Calculated properties

## amorphous InGaZnO4 of low density (4.75 g/cm³), nearest metal to an H on metal at an O vacancy holding one H (charge -1; with two electrons trapped on metals)
LAK ΔSCF on r2SCAN geometries results
remark: not checked against measurements; a learned potential made the glass; most sites may ionize in a larger cell; some sites include a lasting rearrangement of the glass; most sites are probably less stable than at charge +1
1σ scatter in ΔEB(Ga 2p) over 16 sites where the atom is Ga: 0.27 eV